DFT results

Ag₂Se₃ in Immm, orthorhombic; r2SCAN+SOC; V/N 22.7 Å3/atom
Hf2Pd3Au4 in C2/m, +1.6% uniaxial strain along [010]; GAM; near-Fermi-level density of states (DOS, window half-width ≈ 0.2 eV) 0.373 states/eV per atom
Ag₃POSe₃ in Cm, monoclinic; HSE06; cell parameter a 9.078 angstrom; b-axis length 7.974 angstrom; length of lattice vector c 6.963 angstrom; crystal density 5.376 g/cm3; mean nearest-neighbor separation 2.159 angstrom; lattice angle β of the conventional cell 131.9 deg
MnCu4Hg5 in P4/mmm, +2.4% biaxial strain in the (001) plane; r2SCAN; cell parameter a 3.215 angstrom; length of lattice vector c 16.27 angstrom; crystal density 12.95 g/cm3; mean nearest-neighbor separation 2.783 angstrom; shortest center-to-vertex distance in the Hg coordination polyhedron 2.765 angstrom; longest Hg–neighbour distance in the first coordination sphere 3.567 angstrom
BaZnSb₂ in P4/nmm, tetragonal, +0.8% isotropic strain within the (001) plane; r2SCAN+SOC; V/N 30.7 Å3/atom
Ta₄Pt₅Pd in P4/mmm, tetragonal; PET-MAD-S 1.6 (machine-learned potential); B0 220 GPa
HfSn₂SSe₅ in P3m1, trigonal, +1.5% uniaxial strain parallel to [11̄00]; B1WC; calculated Eg 1.42 eV
Pb₃Ni₂O₅ in Cmmm, orthorhombic; PBEsol; V/N 14.2 Å3/atom
Li₆PO₅Br in F4̄3m, cubic; LDA; calculated lowest direct band-gap energy E_dir 5.617 eV
Ca₂CdO₃ in P3̄m1, trigonal; PBEsol+D3(BJ); heat of formation -2.66 eV/atom
alpha-tungsten trioxide in P4/ncc, tetragonal, [100] axis strained by +3.6%, remaining dimensions unchanged; optB88-vdW; hole conductivity effective mass (directional harmonic mean) 1.623 m0
Cs₂FeSe₂ in Ibam, orthorhombic; HLE16; net magnetic moment μ 0.80 μB/atom
I3F in Cmc21; r2SCAN+D3(BJ); hole conductivity effective mass (directional harmonic mean) 1.667 m0
layered hexagonal MgMoN₂, +0.5% uniaxial strain parallel to [112̄0]; HSE06; electron band mass 0.50 m0
Tl2MnSiS4 in I-42m; WC; maximum spin magnetic moment on a single atom 4.135 μ_B
NbCo₂Ag in Pm3̄m, cubic; PET-OMat-S (machine-learned potential); V/N 14.2 Å3/atom